First-principles data

Formula & Symmetry & Method & Remark & HfSiO4–GeSiO4 mixing energy (P21 endmembers as reference) [meV per atom] \\
\hline
monoclinic HfGeSi2O8 & P21 & MACE-MPA-0 (machine-learned potential) & doubtful: the cell and its end members may not have kept one structure & 1.141 \\